First-principles data

According to PBEsol+DMFT, H6NaRuY [#216] (-2.4% biaxial strain in the (111) plane) has a max. long-lived d moment (PM state) of 0.000 Bohr magnetons and a max. d-shell μ_inst of 1.277 Bohr magnetons.

According to PBEsol+DMFT, AlCoCuHf [#25] has a max. long-lived d moment (PM state) of 0.254 Bohr magnetons and a max. d-shell μ_inst of 1.436 Bohr magnetons.